Task: estimate the PBE0@PBE result for an atomically thin sheet of GaInS<sub>2</sub> (R3m) (1 layer).
Answer: calculated direct band gap 3.675 eV

Q: What does r2SCAN+D3(BJ) give for CdHg<sub>2</sub>Te<sub>3</sub> (P3m1)?
A: The calculated energy gap between occupied and unoccupied states is 0.000 eV.

Q: What does PBE give for Co<sub>6</sub>MoSi<sub>6</sub> (P6/mmm) (remark: without LO-TO splitting)?
A: The top zone-centre optical mode is 483 cm^-1.

Q: What does AM05 give for a slab model of the (001) surface of indium monotelluride (about 9 Å thick)?
A: The WF is 4.59 eV.

Task: estimate the LDA result for a (11-20) slab of Cd<sub>2</sub>S<sub>3</sub>Se<sub>2</sub>Zn<sub>3</sub> (R3m) (7.9 Å film).
Answer: surface energy per unit area 0.43 J m⁻²

Task: estimate the r2SCAN result for a (100) slab of Hf<sub>2</sub>KLaO<sub>6</sub> (I-42m) (5.7 Å film).
Answer: electron affinity χ 1.30 eV

Task: estimate the LDA result for NbO<sub>4</sub>V (Pmn2<sub>1</sub>).
Answer: electronic DOS in a window of about ±0.4 eV centered on the Fermi energy 0.481 states/eV per atom, spin polarisation near the Fermi level 53.94 % and max. atomic spin moment m<sub>s</sub> 1.101 μ_B

Q: What does LDA give for an atomically thin sheet of CdI2-type platinum diselenide (2 layers)?
A: The VBM depth below vacuum is 5.05 eV.

Q: What does PBEsol give for a (100) slab of dicesium trisulfide (Cmc2<sub>1</sub>) (11.4 Å film)?
A: The calculated bandgap is 1.47 eV.

Task: estimate the r2SCAN result for a (001) slab of Si<sub>6</sub>Ta<sub>2</sub>W (C222) (6.5 Å film).
Answer: electronic DOS in a window of about ±0.2 eV centered on the Fermi energy 0.725 states/eV per atom

Task: estimate the PBEsol result for Si at the Ge position (Si<sub>Ge</sub>) (site 2 of 2) in Ge<sub>2</sub>HfO<sub>8</sub>Zr (I-4) (1 in 4).
Answer: substitution energy E<sub>sub</sub> -3.03 eV

Q: What does rev-vdW-DF2 give for an atomically thin sheet of palladium(II) bromide (R-3m) (1 layer)?
A: The ΔE<sub>f</sub> is -0.29 eV/atom.

Task: estimate the SevenNet-l3i5 (machine-learned potential) result for CCa<sub>4</sub>I<sub>2</sub>Te (C2/m).
Answer: Voigt–Reuss–Hill shear modulus 13.27 GPa, Young's modulus E in the Hill approximation 33.02 GPa, polycrystalline Poisson's ratio ν (Hill average) 0.244, longitudinal sound speed in the polycrystalline material 3.221 km/s, speed of sound (shear waves, polycrystal) 1.874 km/s and θ<sub>D</sub> from the mean sound velocity 198.3 K

Task: estimate the PBE result for a (111) slab of L12 Fe<sub>3</sub>Ni (8.1 Å film).
Answer: calculated bandgap 0.00 eV

Task: estimate the r2SCAN result for a (100) slab of Ru<sub>2</sub>Si<sub>2</sub>Y (I4/mmm) (4.1 Å film).
Answer: WF 4.35 eV

Q: What does r2SCAN give for a (101) slab of KNi<sub>2</sub>S<sub>2</sub> (I4/mmm) (3.7 Å film) (remark: doubtful)?
A: The net magnetization is 0.19 μB per atom.